DFT results

crystal  space group  theory  energy of formation [eV/atom]
Ni2MgCl6  C2/m, no. 12  rVV10  -1.3